Simulation summary

RPBE on r²SCAN geometries predicts that solute Li atoms in cubic RhAl (No. 221) (chemical potentials bounded by the elemental phases or spontaneous vacancy formation, competing compounds not considered) (remark: the same calculation in r2SCAN missed its lab check; this route is in doubt) has an equilibrium activation energy of diffusion by Rh vacancies, from its most stable site (Rh-rich) of 7.55 eV and an equilibrium activation energy of diffusion by Rh vacancies, from its most stable site (Al-rich) of 3.12 eV.